| Formula | Space group | Case | Theory | Remark | Result |
|---|---|---|---|---|---|
| K2PtBr4 | P4/mmm | +1% biaxial strain in the (001) plane | r2SCAN meta-GGA | - | (001) out-of-plane strain -0.603 % |
| YPS4 | I-4 | - | PET-OMat-S+D3(BJ) (machine-learned potential) | - | enthalpy of formation -1.0 eV/atom |
| hcp Y | - | - | r2SCAN meta-GGA | - | out-of-plane (c-axis) ρλ product 6.378 10⁻¹⁶ Ω m² |
| Li4ClF3 | Pm-3m | - | DFT (PBEsol) | doubtful: the cell and its end members may not have kept one structure | mixing energy relative to LiF and LiCl in the Fm-3m structure 163.1 meV/atom |